| Formula | Case | Theory | Remark | ¹⁷O quadrupole coupling C_Q (eQV_zz/h) [MHz] | EFG asymmetry parameter η |
|---|---|---|---|---|---|
| amorphous InGaZnO4 of low density (4.75 g/cm³) | O atom (bonded to 2 In, 1 Ga and 1 Zn at 1.91 to 2.27 Å), defect-free, quenched sample 4 | r2SCAN | such values missed their lab check; a learned potential made the glass | 2.01 | 0.25 |